DFT results

uranium palladium silicide (UPdSi) in Pnma by r2SCAN -> mean Bader basin volume (U) 20.8 Å³, mean Bader basin volume (Pd) 19.3 Å³, mean Bader basin volume (Si) 17.4 Å³
intermetallic Th2Hg in I4/mcm by r2SCAN -> reflectance (450 nm) 71 %, reflectance (550 nm) 73 %, reflectance (633 nm) 74 %, reflectance (650 nm) 73 %